Calculated properties

tilasite (CaMgAsO4F), under 4 GPa pressure; r²SCAN; longest distance from Ca to its first shell of neighbours 2.601 Å; change in volume -3.912 %